At the r²SCAN level, a Ga atom (neighbours O at 1.81, 1.95 and 1.96 Å; H at 1.51 Å; nearest metal Ga at 2.79 Å; 1.51 Å from the defect) at an O vacancy with one H 3.4 Å away (charge +1; as H on metal; the missing O was bonded to 1 In and 3 Ga; the metals nearest to the vacant site are Ga at 1.8 Å, Ga at 2.0 Å, Ga at 2.2 Å, In at 2.7 Å and Ga at 3.3 Å) in a-InGaO (In:Ga = 1:2) (remark: such values missed their lab check; a learned potential made the glass) shows a ⁷¹Ga QCC (C_Q) of -45.6 MHz and a quadrupolar asymmetry parameter η_Q of 0.50. According to LAK on r2SCAN geometries, a Ga atom (neighbours O at 1.81, 1.83, 1.87 and 1.88 Å; nearest metal In at 2.93 Å; 3.88 Å from the defect) at interstitial H (charge +1; as a hydroxyl; nearest metals Ga at 2.3 Å, Ga at 2.6 Å, In at 2.6 Å, In at 3.0 Å and Ga at 3.0 Å) in a-InGaZnO (In:Ga:Zn = 2:3:1) (remark: such values missed their lab check; a learned potential made the glass) has a ⁷¹Ga QCC (C_Q) of -23.5 MHz and a quadrupolar asymmetry parameter η_Q of 0.46.